DFT results

triclinic ZnGa$_{2}$TeS$_{3}$ (space group No. 1); r2SCAN; frequency of the strongest Raman-active phonon: 194 1/cm; area percentage of the strongest Raman peak: 36; scattering efficiency of the strongest Raman line: 1700 ×10⁻⁹ per cm per sr; Raman efficiency (total): 4600 ×10⁻⁹ per cm per sr; mean optical dielectric constant: 6.35